| Crystal | Method | Remark | Molar reaction enthalpy ΔrH at T = 298 K [kJ mol⁻¹] |
|---|---|---|---|
| gas-phase ligand-exchange reaction NbI5 + Al(CH3)2Cl → NbClI4 + Al(CH3)2I | PBE0-D3(BJ)//ωB97X-D3(BJ) | not checked against measurements | 4.8 |